Calculated properties

| crystal | case | method | remark | ΔE<sub>form</sub> with H<sub>2</sub>O, CH<sub>4</sub> and H<sub>2</sub> gases as the energy reference [eV] |
|---|---|---|---|---|
| COOH adsorbed on the Mo(321) surface precovered with 1.2 × 10^14 C<sub>6</sub>H<sub>6</sub>/cm² | surface cell area 1.67 nm² | rev-vdW-DF2 | this method missed its lab check on clean surfaces | 0.34 |